{"compound": "orthorhombic Co3 Cu2 Hf3 Sb3 Sc2 Sn2", "space_group": "Imm2, orthorhombic", "method": "r²SCANh", "volume [Å³/atom]": 19}
{"compound": "rhombohedral Cu1 Na3 Nb2 O12 Sb2", "space_group": "R-3, rhombohedral", "method": "HSE06", "calculated least direct gap [eV]": 1.34}
{"compound": "cubic In1 Na3 Te2", "space_group": "Pn-3m, cubic", "method": "HSE06", "calculated band gap [eV]": 0.0}
{"compound": "Na2SnSe2S", "space_group": "C2/m", "method": "r²SCAN", "density [g/cm³]": 4.23, "energy above competing phases [meV/atom]": 5, "cohesive energy [eV/atom]": 3.20}
{"compound": "hexagonal Ga2 O7 Sc2 Zn1", "space_group": "P-6m2, hexagonal", "method": "r²SCAN", "density [g/cm³]": 5.05, "cohesive energy [eV/atom]": 5.66}
{"compound": "V6MoSe11S3", "space_group": "R3", "method": "r²SCAN+rVV10", "density [g/cm³]": 5.43, "energy above competing phases [meV/atom]": 36, "cohesive energy [eV/atom]": 4.41}
{"compound": "Li2S", "space_group": "P42/mnm", "expt.": "Li2S (Fm-3m): density 1.66 g/cm³, cohesive energy 3.59 eV per atom (heats of formation)", "method": "r²SCAN", "density [g/cm³]": 1.40, "energy above competing phases [meV/atom]": 113, "cohesive energy [eV/atom]": 3.43}
{"compound": "orthorhombic Cl1 Ga1 I2 V1", "space_group": "Cmcm, orthorhombic", "method": "r²SCAN+rVV10", "electrons' distance to the next band at their edge [eV]": 0.18, "holes' least distance to the next band, among the states near their edge [eV]": 0.00, "hole mass in the lightest direction [mₑ]": 1.02, "hole mass in the heaviest direction [mₑ]": 2.29, "distance from the holes' edge to the other spin's [eV]": 1.22, "holes' distance to the next band at their edge [eV]": 0.12}